BaSeBr (Immm, orthorhombic) by DFT-r2SCAN -> hole effective mass (harmonic mean over directions) 1.984 m_e
Ga4B2N4AsP (Cm) by DFT-r2SCAN (remark: doubtful) -> hole effective mass (harmonic mean over directions) 0.313 m_e
Cs2TlBr3 (Immm, orthorhombic) by DFT-r2SCAN (remark: doubtful) -> hole effective mass (harmonic mean over directions) 1.426 m_e
SiGeC2 (P3m1) by DFT-r2SCAN -> hole effective mass (harmonic mean over directions) 0.549 m_e
CdGa4P4Se (R3m, rhombohedral) by DFT-r2SCAN -> hole effective mass (harmonic mean over directions) 0.260 m_e
Pb3Nb2O8 (R-3m, rhombohedral), lattice parameters set to Ba3Nb2O8 values by DFT-r2SCAN (remark: doubtful) -> hole effective mass (harmonic mean over directions) 2.729 m_e
La4PdO7 (C2/m, monoclinic), [100] axis strained uniaxially by -3% by DFT-r2SCAN -> hole effective mass (harmonic mean over directions) 2.053 m_e, strain energy per atom 7.561 meV atom⁻¹, uniaxial normal stress (compression negative) -5.164 GPa
BaCaCu4O6 (P21/m, monoclinic) by r2SCAN+rVV10 (remark: doubtful) -> hole effective mass (harmonic mean over directions) 1.008 m_e
PbMg7S6Se2 (P3m1), on the lattice of CdMg7S6Se2 by DFT-PBEsol -> hole effective mass (harmonic mean over directions) 3.238 m_e
RbAlSe2O8 (P-3m1, trigonal), under an applied pressure of 12 GPa by TASK (remark: doubtful) -> hole effective mass (harmonic mean over directions) 4.143 m_e
C2H4O2SSe (Pc, monoclinic) by r2SCAN+D3(BJ) (remark: doubtful) -> hole effective mass (harmonic mean over directions) 1.619 m_e
C6H12 (P21/c, monoclinic) by r2SCAN+D3(BJ) (remark: doubtful) -> hole effective mass (harmonic mean over directions) 2.542 m_e
C8H8Br4 (P21/c, monoclinic), under an applied pressure of 2 GPa by MS1 -> hole effective mass (harmonic mean over directions) 1.410 m_e
YGaI2Cl2 (P-1, triclinic), -2% (001) biaxial strain by rVV10 -> hole effective mass (harmonic mean over directions) 0.647 m_e, strain energy per atom 2.254 meV atom⁻¹, avg. in-plane stress (+ = tension) -0.543 GPa
Y2Zr2Se7 (C2/m, monoclinic) by optPBE-vdW -> hole effective mass (harmonic mean over directions) 0.541 m_e
A-type Y2O3, [11-20] axis strained uniaxially by -2% by GLLB-SC -> hole effective mass (harmonic mean over directions) 1.135 m_e